LaAuCuGa2 (Cmme, No. 67), point defect Li_Au, 1/6 substitution by PBEsol -> energy of substitution 0.4 eV
TiRuIrSn (I-4m2), Al substituting for Sn, 1 in 8 by SevenNet-l3i5 (machine-learned potential) -> energy of substitution -1.9 eV